Calculated properties

Compound; Symmetry; Method; Result
LaAu3; Pmmn; r²SCAN+rVV10; "calculated density 13.77 g cm⁻³; atomisation energy per atom 4.63 eV/atom; D(EF) 0.271 per eV per atom"
Ga1 Si1 Sr1; Pmmm, orthorhombic; r2SCAN; formation energy from the elements -0.55 eV/atom
Bi2ICl; C2/m; r²SCAN+rVV10; mean atomic volume 35.4 A^3/atom
B4 Mo3 Ti1; Amm2, orthorhombic; r2SCAN; mean atomic volume 10.3 A^3/atom